formula  system  theory  remark  infrared intensity (per cell, summed over both in-plane directions) [km/mol]
OH-terminated α-cristobalite SiO2(101) with 4.9 single Si-OH groups per nm²  band of the rock of CH3 bonded to Hf (mixed with the motion of the slab's own bonds; 3 modes per cell) at the reacting site after the step O-H* + Hf(MeCp)2Me(OMe) → O-Hf(MeCp)Me(OMe)* + MeCpH, slab model with a cell area of 1.6 nm²  DFT (PBEsol)  not checked against measurements; the product may have lower forms; less sure, as it couples to atoms that were held; rough, from few k-points  51